First-principles data

With hybrid DFT (HSE06), we obtain for AgAlSe2 (space group P-4m2) (+3% biaxial strain in the (001) plane, other dimensions held) a mean distance to the nearest neighbour of 2.520 Å, a shortest distance from Al to its first shell of neighbours of 2.455 Å and a longest distance from Al to its first shell of neighbours of 2.455 Å. With hybrid DFT (HSE06), we obtain for hexagonal Na3Ba3Sb2Bi (space group P-62m) (shear strain of +3.6% between the [11-20] and [0001] directions) a mean distance to the nearest neighbour of 3.362 Å, a shortest distance from Bi to its first shell of neighbours of 3.225 Å and a longest distance from Bi to its first shell of neighbours of 3.602 Å. Calculations on Cd2IrO4 (space group P2/m) (on the lattice of Mn2IrO4) with DFT (r2SCAN) yield a mean distance to the nearest neighbour of 2.068 Å and a mean distance from the Cd site to its 6 nearest neighbours of 2.236 Å. Calculations on tetragonal TaP (space group I41md) (+3% equibiaxial strain in (100), other strain components zero) with DFT (r2SCAN) yield a mean distance to the nearest neighbour of 2.576 Å, a shortest distance from P to its first shell of neighbours of 2.572 Å and a longest distance from P to its first shell of neighbours of 2.591 Å. With DFT (r2SCAN), we obtain for tetragonal Al2Ag4La (space group I4/mmm) (in the unit cell of LaPd4Al2) a mean distance to the nearest neighbour of 2.696 Å and a mean distance from the Ag site to its 9 nearest neighbours of 2.779 Å. With DFT (r2SCAN), we obtain for monoclinic Sn2P2O7 (space group P21/c) (in the unit cell of Cu2P2O7) a mean distance to the nearest neighbour of 1.601 Å and a mean distance from the Sn site to its 4 nearest neighbours of 2.226 Å. Calculations on hexagonal HfClI3 (space group P63mc) (in the unit cell of TiClI3) with HSE06+D3 yield a mean distance to the nearest neighbour of 2.505 Å and a mean distance from the Hf site to its first shell of neighbours of 2.287 Å. With r2SCAN+rVV10, we obtain for beta-SnSe (+3% equibiaxial strain in (001), other strain components zero) a mean distance to the nearest neighbour of 2.700 Å, a shortest distance from Se to its first shell of neighbours of 2.700 Å and a longest distance from Se to its first shell of neighbours of 3.048 Å. Calculations on hexagonal Nb3Ta4 (space group P6/mmm) (in the unit cell of Ta4V3) with DFT (r2SCAN) yield a mean distance to the nearest neighbour of 2.584 Å and a mean distance from the Nb site to its 4 nearest neighbours of 2.484 Å. With r2SCAN+D3(BJ), we obtain for trigonal TaSnTiS6 (space group P3m1) (in the unit cell of TiSnTaSe6) a mean distance to the nearest neighbour of 2.520 Å and a mean distance from the S site to its 3 nearest neighbours of 2.521 Å. Calculations on rutile VO2 (space group P42/mnm) (shear strain of +2.25% between the [110] and [001] directions) with DFT (r2SCAN) yield a mean distance to the nearest neighbour of 1.907 Å, a shortest distance from O to its first shell of neighbours of 1.900 Å and a longest distance from O to its first shell of neighbours of 1.930 Å. Calculations on trigonal VHf4S9Te (space group P3m1) (in the unit cell of Hf4ZrS9Te) with rev-vdW-DF2 yield a mean distance to the nearest neighbour of 2.547 Å and a mean distance from the V site to its 6 nearest neighbours of 2.455 Å. Calculations on monoclinic La6P2SbAs3 (space group Cm) (in the unit cell of Y6P2SbAs3) with DFT (r2SCAN) yield a mean distance to the nearest neighbour of 2.894 Å and a mean distance from the La site to its 6 nearest neighbours of 2.922 Å. With r2SCAN+D3(BJ), we obtain for trigonal CrCl6 (space group P-31m) (in the unit cell of MoCl6) a mean distance to the nearest neighbour of 2.267 Å and a mean distance from the Cr site to its 6 nearest neighbours of 2.267 Å. Calculations on orthorhombic Ni3Sb2 (space group Ibam) (+2% equibiaxial strain in (001), other strain components zero) with DFT (r2SCAN) yield a mean distance to the nearest neighbour of 2.517 Å, a shortest distance from Ni to its first shell of neighbours of 2.468 Å and a longest distance from Ni to its first shell of neighbours of 3.216 Å. Calculations on trigonal BiInCsH (space group P3m1) (+2% equibiaxial strain in (0001), other strain components zero) with hybrid DFT (HSE06) yield a mean distance to the nearest neighbour of 2.415 Å, a shortest distance from H to its first shell of neighbours of 1.833 Å and a longest distance from H to its first shell of neighbours of 1.833 Å. Calculations on monoclinic Mo5Ta2 (space group C2/m) (in the unit cell of V2Mo5) with DFT (r2SCAN) yield a mean distance to the nearest neighbour of 2.663 Å and a mean distance from the Ta site to its 8 nearest neighbours of 2.702 Å. Calculations on orthorhombic AuIrLaCa (space group Amm2) (in the unit cell of CaLaIrNi) with DFT-PBEsol yield a mean distance to the nearest neighbour of 2.823 Å and a mean distance from the Au site to its 2 nearest neighbours of 2.744 Å. Calculations on D0a Ni3Nb (shear strain of +2.25% between the [010] and [100] directions) with DFT (r2SCAN) yield a mean distance to the nearest neighbour of 2.503 Å, a shortest distance from Ni to its first shell of neighbours of 2.492 Å and a longest distance from Ni to its first shell of neighbours of 2.688 Å. Calculations on cubic TaRb3Te4 (space group I-43m) (+3.6% equibiaxial strain in (001), other strain components zero) with hybrid DFT (HSE06) yield a mean distance to the nearest neighbour of 3.035 Å, a shortest distance from Te to its first shell of neighbours of 2.619 Å and a longest distance from Te to its first shell of neighbours of 2.619 Å. Calculations on monoclinic PdPbSe2O6 (space group C2/c) (in the unit cell of BaPdSe2O6) with hybrid DFT (HSE06) yield a mean distance to the nearest neighbour of 1.819 Å and a mean distance from the Pb site to its 8 nearest neighbours of 2.793 Å. Calculations on monoclinic Zr2Se3Te (space group C2/m) (under uniaxial strain of +1.5% in the [010] direction, other dimensions fixed) with HSE06+D3 yield a mean distance to the nearest neighbour of 2.705 Å, a shortest distance from Te to its first shell of neighbours of 2.894 Å and a longest distance from Te to its first shell of neighbours of 2.912 Å. With DFT (r2SCAN), we obtain for tetragonal Zn5NiTi2 (space group I4/mmm) (+1% equibiaxial strain in (110), other strain components zero) a mean distance to the nearest neighbour of 2.629 Å, a shortest distance from Zn to its first shell of neighbours of 2.596 Å and a longest distance from Zn to its first shell of neighbours of 2.880 Å. Calculations on orthorhombic Al4InNAs4 (space group Imm2) (in the unit cell of GaAl4NAs4) with DFT (r2SCAN) yield a mean distance to the nearest neighbour of 2.228 Å and a mean distance from the In site to its 4 nearest neighbours of 2.432 Å. With DFT (r2SCAN), we obtain for orthorhombic Al3Ni3RuTi (space group Amm2) (under uniaxial strain of +1.6% in the [100] direction, other dimensions fixed) a mean distance to the nearest neighbour of 2.530 Å, a shortest distance from Ti to its first shell of neighbours of 2.529 Å and a longest distance from Ti to its first shell of neighbours of 2.983 Å. Calculations on CoAgCu3 (space group R3m) (-3% biaxial strain in the (0001) plane, other dimensions held) with DFT (r2SCAN) yield a mean distance to the nearest neighbour of 2.509 Å, a shortest distance from Co to its first shell of neighbours of 2.506 Å and a longest distance from Co to its first shell of neighbours of 2.537 Å. Calculations on Mg3ScTe4 (space group Cmmm) (on the lattice of Mg3YTe4) with DFT-PBEsol yield a mean distance to the nearest neighbour of 2.988 Å and a mean distance from the Sc site to its 6 nearest neighbours of 2.983 Å. Calculations on rhombohedral FeCl2F6 (space group R-3) with r2SCAN+D3(BJ) (remark: doubtful) yield a mean distance to the nearest neighbour of 1.790 Å, a lattice constant a of 7.236 Å and a mean distance from the Fe site to its 6 nearest neighbours of 1.760 Å. With hybrid DFT (HSE06), we obtain for rhombohedral V2Sr3O8 (space group R-3m) (+2% equibiaxial strain in (10-10), other strain components zero) a mean distance to the nearest neighbour of 1.892 Å, a shortest distance from O to its first shell of neighbours of 1.687 Å and a longest distance from O to its first shell of neighbours of 1.715 Å. Calculations on rhombohedral Co6Nb4Ta3 (space group R-3m) (+1.5% equibiaxial strain in (0001), other strain components zero) with DFT (r2SCAN) yield a mean distance to the nearest neighbour of 2.547 Å, a shortest distance from Co to its first shell of neighbours of 2.452 Å and a longest distance from Co to its first shell of neighbours of 3.041 Å. With DFT-PBEsol, we obtain for IrCo3 (space group Imm2) (+1.6% biaxial strain in the (001) plane, other dimensions held) a mean distance to the nearest neighbour of 2.533 Å, a shortest distance from Co to its first shell of neighbours of 2.531 Å and a longest distance from Co to its first shell of neighbours of 2.614 Å. Calculations on rhombohedral In3AuZr2 (space group R-3m) (in the unit cell of Zr2AuAl3) with DFT (r2SCAN) yield a mean distance to the nearest neighbour of 2.791 Å and a mean distance from the In site to its 6 nearest neighbours of 2.660 Å.